DFT results

- Ag21Hg3Si7BO32 (R3, no. 146): r2SCAN formation energy ΔE_cp relative to the most competing phases 43 meV atom⁻¹
- ScSeS (P-1): r2SCAN modulus of elasticity in shear 33 GPa, Young's modulus of elasticity 82 GPa